Computed values

Crystal; Method; Remark; 0 K thermochemical threshold energy [eV]
ion-pair production in the gas phase (e + WF3 → WF2⁺ + F⁻ + e); r²SCAN-D4//ωB97X-D3(BJ); "not checked against measurements; a ground state's spin is unsure"; 10.58